Calculated properties

HSE06@PBE run on ordered In0.5Ga0.5P (P3m1, #156), (11-20)-oriented surface, 6.0 Å thick film finished: theoretical energy band gap = 1.77 eV; vs experiment: bulk In0.5Ga0.5P (phase not stated): band gap 1.8 eV